Crystal; Symmetry; Method; Result
Rb2KNa3As2; Pn-3m; r²SCAN; formation energy -0.44 eV per atom
CdTa2O6; P-31m; an optimally tuned hybrid (PBE-based); "tuned share of exact exchange at short range 23.8 %; spread of the Wannier function that it's tuned on 1.09 Å²"